DFT results

- Zn17W18MoN36 (P-3m1): HSE06 calculated Eg 0.00 eV
- TlPrTe2 (R-3m): HSE06 (remark: 4f levels left out) calculated Eg 0.95 eV
- CdInPS (I212121): HSE06 calculated Eg 1.43 eV
- scheelite-type BaMoO4 (I41/a): HSE06 calculated Eg 5.50 eV [measured: optical gap 4.47 eV (scheelite, powder, ball-milled 30 min at 850 rpm, crystallite size 27 nm, UV-Vis absorption)]
- BaMgSbF (P4/nmm): HSE06 calculated Eg 1.75 eV
- CdZn4Se4S (Imm2): HSE06 calculated Eg 2.24 eV
- LiBaBS3 (P21/c): HSE06 calculated Eg 3.09 eV
- Ta8Ir (R-3): r²SCAN calculated Eg 0.00 eV
- ordered In2Se0.5S2.5 (P3m1): r2SCAN+rVV10 calculated Eg 0.84 eV
- Ca3Au2Bi2 (Immm): HSE06 with spin-orbit coupling calculated Eg 0.00 eV
- tetragonal Sr2MgTeO6: HSE06 calculated Eg 4.70 eV
- Ag2HgGeSe2S2 (P1): DD-RSH-CAM with spin-orbit coupling calculated Eg 1.69 eV